First-principles data

Compound  Space group  System  Functional  Remark  Surface energy per unit area [J/m²]
IrPtSi  F-43m  (110) surface, 6.0 Å film  hybrid DFT (HSE06)  doubtful: it includes the strain energy of another functional's geometry  2.29
monoclinic TaLaO4  -  (001) surface plane, 7.6 Å slab  MACE-MPA-0 (machine-learned potential)  -  0.87